{"compound": "InGaZnO4 (amorphous, low density, 5.53 g/cm³)", "system": "O atom (bonded to 1 In, 1 Ga and 1 Zn; 3.57 Å from the defect) at interstitial H (charge -1; as H on metal; nearest metals Zn at 1.7 Å, Zn at 1.7 Å, Ga at 3.3 Å, Zn at 3.5 Å and In at 3.7 Å)", "method": "DFT-r2SCAN", "remark": "such values missed their lab check; a learned potential made the glass; usually not the lowest form at this charge", "quadrupole coupling C_Q of ¹⁷O [MHz]": 5.52, "field-gradient asymmetry η": 0.32}